DFT results

## MnP-type NiSi(010) / 4 atomic planes of hcp Ti(0001) / MnP-type NiSi(010) junction, written from the bottom layer up, lattice-matched with 1:4:1 surface cells, strains up to 3.4%, close-packed rows misoriented by 13° at the lower interface and 13° at the upper
r2SCAN + Landauer transport results
remark: this method missed its lab check on sharp joins of pure metals; an idealized interface; a layer is distorted or partly rebuilt
resistance-area product: 5.54 fΩ m²
mean electron reflection probability: 76.4 %
Landauer–Büttiker conductance per unit area: 0.1378 ×10¹⁵ S/m²

## asymmetric 21.8° grain boundary (1 -5 3)/(1 -17 5) (Σ21) in fcc Al
r2SCAN + Landauer transport results
remark: this method missed its lab check
resistance-area product: 0.321 fΩ m²
mean electron reflectivity seen from the (1 -5 3) grain: 30.6 %
mean electron reflectivity seen from the (1 -17 5) grain: 32.1 %
Landauer–Büttiker conductance per unit area: 0.9761 ×10¹⁵ S/m²

## the asymmetric 51.7° grain boundary (6 -8 5)/(2 0 -1) (Σ25) in fcc Rh
LAK + Landauer transport results
remark: the same calculation in r2SCAN missed its lab check
resistance-area product: 0.420 fΩ m²
mean electron reflectivity seen from the (6 -8 5) grain: 48.1 %
mean electron reflectivity seen from the (2 0 -1) grain: 50.5 %
Landauer–Büttiker conductance per unit area: 1.173 ×10¹⁵ S/m²

## asymmetric 38.8° grain boundary (-8 -11 10)/(16 -5 -2) (Σ95) in bcc Mo
PBEsol + Landauer transport results
remark: the same calculation in r2SCAN missed its lab check
resistance-area product: 0.877 fΩ m²
mean electron reflectivity seen from the (-8 -11 10) grain: 52.1 %
mean electron reflectivity seen from the (16 -5 -2) grain: 52.8 %
Landauer–Büttiker conductance per unit area: 0.5983 ×10¹⁵ S/m²

## Σ29 (520)[001] symmetric tilt grain boundary in CsCl-type RhAl
PBEsol + Landauer transport results
remark: the same calculation in r2SCAN missed its lab check on pure metals' clean boundaries
resistance-area product: 3.92 fΩ m²
mean electron reflection probability: 64.1 %
Landauer–Büttiker conductance per unit area: 0.1636 ×10¹⁵ S/m²

## Ir(111)/NbSi2(0001) (fcc/C40) heterointerface, stacking listed from the bottom, 3:1 coincidence supercell, up to 0.9% strain, close-packed rows aligned
LAK + Landauer transport results
remark: the same calculation in r2SCAN missed its lab check on sharp joins of pure metals; an idealized interface
resistance-area product: 2.40 fΩ m²
average reflection probability R for electrons incident from the lower Ir side: 86.9 %
average reflection probability of electrons arriving from the overlying NbSi2: 29.1 %
Landauer–Büttiker conductance per unit area: 0.2411 ×10¹⁵ S/m²

## Σ79 (11 1 6)[11-2] symmetric tilt grain boundary in bcc W
PBEsol + spin-orbit coupling + Landauer transport results
remark: the same calculation in r2SCAN missed its lab check
resistance-area product: 1.46 fΩ m²
mean electron reflection probability: 53.5 %
Landauer–Büttiker conductance per unit area: 0.3663 ×10¹⁵ S/m²

## Σ57 (871)[-111] symmetric tilt grain boundary in bcc Ta
r2SCAN + Landauer transport results
remark: this method missed its lab check
resistance-area product: 0.455 fΩ m²
mean electron reflection probability: 43.8 %
Landauer–Büttiker conductance per unit area: 0.9629 ×10¹⁵ S/m²

## the L12 Al3Sc(111) / 3.5 F atoms per nm² / L12 Al3Sc(111) junction, listed from the bottom up, close-packed rows parallel, the two leads aligned
r2SCAN + Landauer transport results
remark: this method missed its lab check on sharp joins of pure metals; an idealized interface
resistance-area product: 1.90 fΩ m²
mean electron reflection probability: 50.7 %
Landauer–Büttiker conductance per unit area: 0.2661 ×10¹⁵ S/m²

## the (122) twin boundary in MnP-type NiSi
r2SCAN + Landauer transport results
remark: this method missed its lab check on pure metals' clean boundaries
resistance-area product: 1.53 fΩ m²
mean electron reflection probability: 47.4 %
Landauer–Büttiker conductance per unit area: 0.3086 ×10¹⁵ S/m²

## (32-53) twin boundary in WC-type WC
PBEsol + Landauer transport results
remark: the same calculation in r2SCAN missed its lab check on pure metals' clean boundaries
resistance-area product: 6.01 fΩ m²
mean electron reflection probability: 64.9 %
Landauer–Büttiker conductance per unit area: 0.1080 ×10¹⁵ S/m²

## symmetric tilt boundary on the (11-24) plane of hcp titanium, rotation axis [1-100]
LAK + Landauer transport results
remark: the same calculation in r2SCAN missed its lab check; the boundary changed form in its last relaxation
resistance-area product: 7.79 fΩ m²
mean electron reflection probability: 83.2 %
Landauer–Büttiker conductance per unit area: 0.1068 ×10¹⁵ S/m²

## Σ19 (331)[1-10] symmetric tilt grain boundary in rock-salt TaC
PBEsol + spin-orbit coupling + Landauer transport results
remark: the same calculation in r2SCAN missed its lab check on pure metals' clean boundaries
resistance-area product: 2.42 fΩ m²
mean electron reflection probability: 72.7 %
Landauer–Büttiker conductance per unit area: 0.3007 ×10¹⁵ S/m²

## Cu/TaN/Cu trilayer of fcc Cu(111) and Ta-terminated rock-salt TaN(111), 15 atomic planes thick, lowest layer named first, shared in-plane supercell holding 13:9:13 surface cells, peak strain 1.5%, angle between close-packed rows across the lower interface 14°, across the upper 14°, metal on the two sides in twinned orientations
r2SCAN + Landauer transport results
remark: this method missed its lab check on sharp joins of pure metals; an idealized interface
resistance-area product: 3.94 fΩ m²
mean electron reflection probability: 81.4 %
Landauer–Büttiker conductance per unit area: 0.2068 ×10¹⁵ S/m²

## (110)-oriented bcc Mo/CsCl-type IrAl heterojunction, stacking listed from the bottom, 4:2 coincidence supercell, up to 2.6% strain, close-packed rows aligned
LAK + Landauer transport results
remark: the same calculation in r2SCAN missed its lab check on sharp joins of pure metals; an idealized interface
resistance-area product: 9.79 fΩ m²
average reflection probability R for electrons incident from the lower Mo side: 93.0 %
average reflection probability of electrons arriving from the overlying IrAl: 69.5 %
Landauer–Büttiker conductance per unit area: 0.08298 ×10¹⁵ S/m²

## fcc Au Σ3 [1-10] ATGB with (441)/(225) planes
PBEsol + Landauer transport results
remark: the same calculation in r2SCAN missed its lab check
resistance-area product: 0.120 fΩ m²
mean electron reflectivity seen from the (441) grain: 10.6 %
mean electron reflectivity seen from the (225) grain: 8.61 %
Landauer–Büttiker conductance per unit area: 0.7976 ×10¹⁵ S/m²

## the fcc Cu(111) / Sc-terminated C15 Al2Sc(111) junction, listed from the bottom up, matched at 4:1 surface cells, strained by up to 2.8%, close-packed rows parallel
r2SCAN + Landauer transport results
remark: this method missed its lab check on sharp joins of pure metals; an idealized interface
resistance-area product: 1.44 fΩ m²
average reflection probability R for electrons incident from the lower Cu side: 68.1 %
average reflection probability of electrons arriving from the overlying Al2Sc: 34.3 %
Landauer–Büttiker conductance per unit area: 0.3544 ×10¹⁵ S/m²

## Ni substituting for Al at the asymmetric 35.4° grain boundary (1 -4 1)/(-11 -4 5) (Σ27) in CsCl-type NiAl, lowest arrangement found, 1.92 antisite atoms per nm²
PBEsol + Landauer transport results
remark: the same calculation in r2SCAN missed its lab check on pure metals' clean boundaries
resistance-area product: 0.760 fΩ m²
mean electron reflectivity seen from the (1 -4 1) grain: 43.0 %
mean electron reflectivity seen from the (-11 -4 5) grain: 44.4 %
Landauer–Büttiker conductance per unit area: 0.5743 ×10¹⁵ S/m²

## fcc Rh(111) / 4 atomic planes of Mo2N (fcc metal with ordered N in half of its octahedral holes)(001) / fcc Rh(111) junction, lowest layer named first, shared in-plane supercell holding 15:5:15 surface cells, peak strain 2.5%, angle between close-packed rows across the lower interface 4°, across the upper 4°, metal on the two sides in twinned orientations
r2SCAN + Landauer transport results
remark: this method missed its lab check on sharp joins of pure metals; an idealized interface; it has moments that may be an artifact
resistance-area product: 2.36 fΩ m²
mean electron reflection probability: 84.1 %
Landauer–Büttiker conductance per unit area: 0.3565 ×10¹⁵ S/m²

## the (11-24) twin boundary in WC-type TaN
r2SCAN + Landauer transport results
remark: this method missed its lab check on pure metals' clean boundaries; sensitive to the cell, as the crystal has few channels
resistance-area product: 557 fΩ m²
mean electron reflection probability: 93.5 %
Landauer–Büttiker conductance per unit area: 0.001679 ×10¹⁵ S/m²

## aluminum-rich antiphase boundary in CsCl-type RuAl lying on (1 0 0) with a phase shift of 1/2[1 -1 1]
PBEsol + Landauer transport results
remark: the same calculation in r2SCAN missed its lab check on pure metals' clean boundaries
resistance-area product: 1.94 fΩ m²
mean electron reflection probability: 71.2 %
Landauer–Büttiker conductance per unit area: 0.3675 ×10¹⁵ S/m²

## asymmetric (-7 7 -2)/(-5 5 -6) grain boundary with 33° misorientation in θ-CuAl2
PBEsol + Landauer transport results
remark: the same calculation in r2SCAN missed its lab check on pure metals' clean boundaries; may depend on the cell's size
resistance-area product: 1.34 fΩ m²
mean electron reflectivity seen from the (-7 7 -2) grain: 55.8 %
mean electron reflectivity seen from the (-5 5 -6) grain: 58.2 %
Landauer–Büttiker conductance per unit area: 0.4242 ×10¹⁵ S/m²

## CsCl-type IrAl(110) on both sides of 7 atomic planes of N-terminated rock-salt TaN(111), written from the bottom layer up, lattice-matched with 8:12:8 surface cells, strains up to 3.2%, close-packed rows misoriented by 7° at the lower interface and 7° at the upper
LAK + Landauer transport results
remark: the same calculation in r2SCAN missed its lab check on sharp joins of pure metals; an idealized interface; a layer is distorted or partly rebuilt; a lower structure may exist
resistance-area product: 22.2 fΩ m²
mean electron reflection probability: 85.6 %
Landauer–Büttiker conductance per unit area: 0.03856 ×10¹⁵ S/m²

## Σ5 (310)[001] symmetric tilt grain boundary in C11b WSi2
PBEsol + spin-orbit coupling + Landauer transport results
remark: the same calculation in r2SCAN missed its lab check on pure metals' clean boundaries; sensitive to the cell, as the crystal has few channels; may not be converged
resistance-area product: 9.45 fΩ m²
mean electron reflection probability: 55.6 %
Landauer–Büttiker conductance per unit area: 0.05886 ×10¹⁵ S/m²